Computed values

optB88-vdW//rev-vdW-DF2 run on reaction Al(hfac)I2* → Al(hfac)I* + I* on Al/Cu-terminated θ-CuAl2(101), hfac: hexafluoroacetylacetonate (remark: this method puts whole depositions too far uphill) finished: energy change of the surface reaction, each species adsorbed on its own = -0.74 eV
rev-vdW-DF2 run on the reaction CH3OH* + F* → CH3O* + HF* on Rh(111) precovered with 9.9 F per nm², 1.01 nm² cell (remark: not checked against measurements; an adsorbed state may be short-lived) finished: energy change of the surface reaction, each species adsorbed on its own = -0.50 eV
rev-vdW-DF2 run on Al(N(CH3)2)3Cl(ad) → Al(N(CH3)2)3(ad) + Cl(ad) on NiAl(100) (Al-terminated) (remark: this method puts whole depositions too far uphill) finished: energy change of the surface reaction, each species adsorbed on its own = -0.20 eV
RPBE//r²SCAN+rVV10 run on clean GaAs(110) surface, etch step ClF3(g) → ClF (on 1 As) + 2 F (each on 1 Ga) (ClF3 breaking its Cl-F bond), 1.35 nm² slab model (remark: not checked against measurements; a lower product lies off this path) finished: ΔE_rxn from isolated reactants to product = -3.19 eV